Compound; Space group; System; Method; Remark; Result
Sc6GaN7; C2/m; S atom occupying a N lattice site (site 4 of 4), on 1 of 21 sublattice sites; GGA-PBEsol; -; calculated gap between filled and empty levels 0.000 eV
AlB6N4P3; R3m; Ge atom occupying a B lattice site (site 2 of 6), doped with 16.7% germanium; GFN1-xTB (tight binding); -; calculated gap between filled and empty levels 0.000 eV
Ba2RuInO6; Fm-3m; Cl atom occupying an O lattice site, on 1 of 18 sublattice sites; B1WC; not the ground state; "calculated gap between filled and empty levels 1.069 eV; net spin moment of the cell 8 μB; largest spin moment on one atom 2.026 μB"
WMo2S5Te; P3m1; Sb atom occupying a Te lattice site, on 1 of 7 sublattice sites; r²SCAN; doubtful: the moment doesn't fit the electron count, so bands are partly filled on this k-mesh; calculated gap between filled and empty levels 0.000 eV
ordered Sn0.3125Ge0.3125Si0.375; Cm; Sb atom occupying a Ge lattice site (site 2 of 5), doped with 20% antimony; HSE; -; calculated gap between filled and empty levels 0.000 eV
Al4N3P; Pm; neutral interstitial F, 32-site supercell; HSE; -; calculated gap between filled and empty levels 0.000 eV
Cu3Nb2O8; P-1; Au atom occupying a Cu lattice site (site 1 of 2), on 1 of 6 sublattice sites; HSE; not the ground state; "calculated gap between filled and empty levels 1.557 eV; net spin moment of the cell 4 μB; largest spin moment on one atom 0.760 μB"
Bi2MoO6; P42/mnm; Sn atom occupying a Bi lattice site, doped with 25% tin; rev-vdW-DF2+U; -; calculated gap between filled and empty levels 0.515 eV
gurimite (barium orthovanadate); -; Ru atom occupying a vanadium lattice site, on 1 of 8 sublattice sites; HSE; -; "calculated gap between filled and empty levels 1.799 eV; net spin moment of the cell 1 μB; largest spin moment on one atom 0.632 μB"
ZrTiSnS6; P3m1; neutral interstitial H, 36-site supercell; HSE06+D3(BJ); -; calculated gap between filled and empty levels 0.000 eV
YSc5AlN7; Cm; -; optB86b-vdW; -; calculated gap between filled and empty levels 0.181 eV
quartz (silica); P3221; Ge atom occupying an O lattice site, on 1 of 18 sublattice sites; revPBE0; -; calculated gap between filled and empty levels 2.905 eV
AgCd2GaS2Se2; Pm; -; r²SCAN+D3(BJ); -; calculated gap between filled and empty levels 0.000 eV
Cd5ZnS5Te; P3m1; neutral Cd-site vacancy (site 5 of 5), 36-site supercell; r²SCAN; -; calculated gap between filled and empty levels 0.000 eV
NaAuS2O8; P21/c; neutral S-on-Au antisite defect, 48-site supercell; PBEsol0; -; "calculated gap between filled and empty levels 3.248 eV; net spin moment of the cell 1 μB; largest spin moment on one atom 0.265 μB"
ZrI2Cl; Amm2; neutral I-on-Cl antisite, 32-atom cell; HSE06+D3(BJ); -; calculated gap between filled and empty levels 0.791 eV
LaY2In3Te6; C2/m; Bi atom occupying a Te lattice site (site 2 of 2), on 1 of 18 sublattice sites; AM05; -; calculated gap between filled and empty levels 0.000 eV
Cd2MnSbO6; C2/m; Bi atom occupying a Cd lattice site, on 1 of 8 sublattice sites; DD-RSH-CAM; not the ground state; "calculated gap between filled and empty levels 1.349 eV; net spin moment of the cell 17 μB; largest spin moment on one atom 4.317 μB"
InSbSTe2; P1; neutral In-site vacancy (site 2 of 2), 30-site supercell; r²SCAN+D3(BJ); -; calculated gap between filled and empty levels 0.000 eV
hexagonal zinc indium sulfide; P-3m1; Hg atom occupying an In lattice site (6-fold site), on 1 of 12 sublattice sites; HSE06+D3(BJ); -; "calculated gap between filled and empty levels 0.000 eV; largest spin moment on one atom 0.176 μB"
hafnium triselenide; -; sheet; GGA-PBEsol; -; "calculated gap between filled and empty levels 0.091 eV; calculated widest gap near the Fermi level 0.603 eV"
SrCaAuN; P21/m; Ba atom occupying a Ca lattice site, on 1 of 8 sublattice sites; BEEF-vdW; -; calculated gap between filled and empty levels 0.000 eV
Na5PuO6; C2/m; P atom occupying an O lattice site (site 1 of 2), on 1 of 18 sublattice sites; HSE; -; "calculated gap between filled and empty levels 1.712 eV; net spin moment of the cell 4 μB; largest spin moment on one atom 1.510 μB"
Sn3Ge4Se2Te5; Cm; Sb atom occupying a Ge lattice site (site 1 of 4), doped with 25% antimony; r²SCAN+SOC; -; calculated gap between filled and empty levels 0.000 eV